First-principles data

Li$_3$Al$_2$ intermetallic, (10$\bar{1}$1) surface slab, about 11 Å thick ({411} on the underlying cubic axes), with Cd for the outermost Li / PBE+D3 / vacuum work function: 4.1 eV
O3 Pb1 S3 Sb2 in Cm, no. 8 / PBEsol / average electron effective mass: 0.72 m₀
Ru2PAs in Pmc21 / PBE / lattice constant a: 3.208 Å / cell parameter along the b axis: 6.472 Å / unit cell dimension c: 5.675 Å / crystal density: 8.683 g/cm³ / average distance from each atom to its closest neighbor: 2.326 Å / minimum interatomic distance: 2.258 Å
Zr2CS MAX phase in P63/mmc / revTPSS / density of states N(E) averaged over approximately E$_F$ ± 0.4 eV: 0.234 states/eV per atom
Mg$_3$P$_2$ (magnesium phosphide) in P$\bar{3}$m1, no. 164, (11$\bar{2}$0) slab, 6.2 Å film / HSEsol / computed smallest direct gap: 1.290 eV [experimental value: bulk Mg3P2 (Ia-3): band gap 1.6 eV (approximate value)]
Pt2 S1 Se1 Te2 in P3m1, no. 156 / LDA / density of states N(E) averaged over approximately E$_F$ ± 0.2 eV: 0.337 states/eV per atom
α-quartz SiO$_2$(0001) surface in P3$_1$21, no. 152, 12.7 Å film / r2SCAN / electron affinity (EA): 4.5 eV [experimental value: SiO2 (phase not stated): electron affinity 0.9 eV]
NaLiAl$_2$Se$_4$ (sodium lithium aluminum selenide) in C222$_1$, no. 20, (1 1 0) slab, 13.2 Å film / HSE06@PBE / electron affinity (EA): 2.7 eV
2H-WSe$_2$ in P6$_3$/mmc, no. 194, Bi at the W position (Bi$_{\mathrm{W}}$), 1 in 8 / PBE+D3(BJ) (remark: doubtful) / total spin moment m$_s$ of the cell: 0.222 μB / largest local magnetic moment (spin contribution): 0.035 μB
MgCdZnO$_3$ (magnesium cadmium zinc oxide) in Cm, no. 8, neutral H in an interstitial position (H$_{\mathrm{i}}$), 36-atom cell, from the pure elements / PBEsol / E$_{form}$: 0.5 eV
Mn2GaSi in Pmn21, (100) surface, 5.8 Å film / LDA / vacuum work function: 4.6 eV
rock-salt SnTe in Fm-3m / r²SCAN+rVV10 / longitudinal acoustic velocity (polycrystalline average): 3.713 km s⁻¹ / shear sound speed (polycrystalline): 2.222 km s⁻¹ / Debye temperature (elastic): 231.3 K [experimental value: longitudinal speed of sound 3005 m/s, transverse speed of sound 1750 m/s (ultrasonic pulse echo), Debye temperature 175 K (cubic NaCl, calorimetric, three-dimensional Debye fit, 50 K to room temperature)]
Br2 Cd3 Cl6 Zn1 in P3m1, no. 156 / PBE+D3(BJ) / orientationally averaged electronic relative permittivity ε$_r$,∞: 3.710
C in Fd$\bar{3}$m, no. 227, F at a substitutional site (F$_{\mathrm{C}}$), 1 in 32 / WC / substitution energy E$_{sub}$: 6.9 eV
Mg2AlNbO6 in R3 / MS2 / computed largest energy gap near the Fermi level: 4.075 eV / computed gap between the highest occupied and lowest unoccupied levels: 4.075 eV
β-brass (CuZn), Hf at the Zn position (Hf$_{\mathrm{Zn}}$), 1 in 16 / PBEsol / substitution energy E$_{sub}$: 0.8 eV